With DFT (r2SCAN), we obtain for La2 O5 Sc2 (space group No. 74) a field gradient Vzz (La) of -20.6 ×10²¹ V/m², a field gradient's asymmetry (La) of 0.24, a quadrupole coupling size (La) of 103 MHz and a highest NQR line (La) of 21.9 MHz.
With DFT (r2SCAN), we obtain for Zn2In2Ga (space group P4/mbm) a field gradient Vzz (Zn) of -1.44 ×10²¹ V/m², a field gradient's asymmetry (Zn) of 0.28, a quadrupole coupling size (Zn) of 4.23 MHz, a highest NQR line (Zn) of 1.25 MHz, a field gradient Vzz (In) of 6.12 ×10²¹ V/m² and a field gradient's asymmetry (In) of 0.68.
Calculations on As1 Ni1 Sr1 (space group No. 187) with DFT (r2SCAN) yield a field gradient Vzz (Sr) of -4.06 ×10²¹ V/m², a field gradient's asymmetry (Sr) of 0.00, a quadrupole coupling size (Sr) of 30.0 MHz, a highest NQR line (Sr) of 4.99 MHz, a field gradient Vzz (Ni) of 0.76 ×10²¹ V/m² and a field gradient's asymmetry (Ni) of 0.00.
With DFT (r2SCAN), we obtain for Ba2CaO2F2 (space group I4/mmm) a field gradient Vzz (Ba) of -7.73 ×10²¹ V/m², a field gradient's asymmetry (Ba) of 0.00, a quadrupole coupling size (Ba) of 44.1 MHz, a highest NQR line (Ba) of 22.0 MHz, a field gradient Vzz (Ca) of 8.56 ×10²¹ V/m² and a field gradient's asymmetry (Ca) of 0.00.